Computed values

When Au3 Bi2 K2 Na1 (R3m, rhombohedral) is calculated with r2SCAN+rVV10, the enthalpy of formation is -0.37 eV per atom.

When ytterbium oxysulfide (P-3m1, trigonal) is calculated with r²SCAN, the enthalpy of formation is -3.08 eV per atom.

We ran r²SCAN on EuSc2O4 (Cmcm) and found that its enthalpy of formation is -3.63 eV per atom.

When O6 Sr2 Ta1 W1 (I4/m, tetragonal) is calculated with r²SCAN, the enthalpy of formation is -2.88 eV per atom.

We ran r²SCAN on Cl1 I2 Li6 N1 (I4/m, tetragonal) and found that its enthalpy of formation is -1.15 eV per atom.

When ScCu2Al (Fm-3m) is calculated with GGA-PBE, the enthalpy of formation is -0.42 eV per atom.

When Mn3O5(OH) (Cm) is calculated with r2SCAN+U+rVV10, the enthalpy of formation is -1.76 eV per atom.

We ran r²SCAN on silver chromium diselenide (Fd-3m, cubic) and found that its enthalpy of formation is -0.53 eV per atom.

We ran r²SCAN on Ba1 Bi3 O4 Te2 (Amm2, orthorhombic) and found that its enthalpy of formation is -1.33 eV per atom.

When Mo2CH (P-3m1) is calculated with r²SCAN, the enthalpy of formation is 0.05 eV per atom.

We ran r2SCAN+rVV10 on Cl2 O1 Tl4 (P4/mmm, tetragonal) and found that its enthalpy of formation is -0.88 eV per atom.

When huntite-type LuAl3(BO3)4 is calculated with r²SCAN, the enthalpy of formation is -3.07 eV per atom.

We ran r2SCAN+rVV10 on Ba2 Ca2 O1 Sb2 (I4/mmm, tetragonal) and found that its enthalpy of formation is -1.92 eV per atom.

When lanthanum arsenate (I4_1/amd, tetragonal) is calculated with r²SCAN, the enthalpy of formation is -2.59 eV per atom. In the lab, LaAsO4 (P21/c) shows a formation enthalpy of -1556.9 kJ/mol, or -2.6894 eV/atom (298 K).

When LaAuO3 (C2/m) is calculated with r²SCAN, the enthalpy of formation is -2.06 eV per atom.

We ran r²SCAN on monoclinic sodium yttrium chloride and found that its enthalpy of formation is -2.31 eV per atom.

When Rb3Zn2Ga2F13 (I4/mmm) (no spin) is calculated with r²SCAN, the enthalpy of formation is -2.79 eV per atom.

We ran r2SCAN0 on huntite-type erbium aluminum borate and found that its enthalpy of formation is -3.16 eV per atom.

We ran GGA-PBE on delafossite CuFeO2 (R-3m) and found that its enthalpy of formation is -0.90 eV per atom. Experimentally, it has a formation enthalpy of -127.3 kcal/mol (single crystal, 298 K).

When Ir3 Os3 Ta2 (P6_3/mmc, hexagonal) is calculated with GGA-PBE, the enthalpy of formation is -0.40 eV per atom.

When LuCoSi2 (P63/mmc) is calculated with r²SCAN, the enthalpy of formation is -0.74 eV per atom.

When Bi4 Pd3 Sm3 (I-43d, cubic) is calculated with r²SCAN, the enthalpy of formation is -0.87 eV per atom.

We ran GGA-PBE on Br1 Mg2 N1 (Pna2_1, orthorhombic) and found that its enthalpy of formation is -0.94 eV per atom.

We ran r²SCAN on CuScS2 (P3m1) and found that its enthalpy of formation is -1.47 eV per atom.

We ran r²SCAN on Ba3 Lu2 O12 W2 (P-4m2, tetragonal) and found that its enthalpy of formation is -3.15 eV per atom.

When CsKAs2O6 (P21) is calculated with r²SCAN, the enthalpy of formation is -1.66 eV per atom.

When Cs1 Cu1 La2 Se4 (Cmcm, orthorhombic) is calculated with r2SCAN+rVV10, the enthalpy of formation is -1.83 eV per atom.

When Na5 O8 S1 V1 (Pmn2_1, orthorhombic) is calculated with r²SCAN, the enthalpy of formation is -2.15 eV per atom.

We ran GGA-PBE on Cl6 Cs2 Mn1 Na1 (P4_2/mnm, tetragonal) and found that its enthalpy of formation is -1.63 eV per atom.

When Ag2 O6 Te1 (C2/m, monoclinic) is calculated with r²SCAN, the enthalpy of formation is -0.32 eV per atom.

When sodium bismuth titanate (R3, rhombohedral) is calculated with r²SCAN, the enthalpy of formation is -2.64 eV per atom.

When Co1 Cu1 F7 Rb1 (P2_1, monoclinic) is calculated with r2SCAN+U, the enthalpy of formation is -2.19 eV per atom.